Computed values

compound	system	method	remark	net Rh loading per cycle at T = 400 °C [atoms/nm²]
thermally activated ALD of Rh on rhodium (100) with a Rh(hexafluoroacetylacetonato)(CO)<sub>2</sub> half-cycle followed by the NH<sub>3</sub> half-cycle	doses: 10 Pa for 2 s then 100 Pa for 10 s, with 5 s purges, hfac: hexafluoroacetylacetonate	a mean-field microkinetic model on rev-vdW-DF2 (worse than guessing on published processes)	this model missed its lab check; the model has no sink for the precursor's carbon, so any that stays limits growth; saturation is unsure, as dense layers rebuild the surface; no growth of Rh; that may be false, as this functional puts deposition too far uphill	0.080